Mn3ZnN (space group Pm-3m) / PBEsol / computed E_g 0.00 eV
BiAlO3 (space group R-3c), at 2.5 GPa / HSEsol / computed E_g 3.52 eV
Li2TaNbO6 (space group R3), (0001) biaxial strain, ε = +1% / RPBE / computed E_g 4.11 eV
K2HfF6 (space group C2/c) / PBE / computed E_g 6.69 eV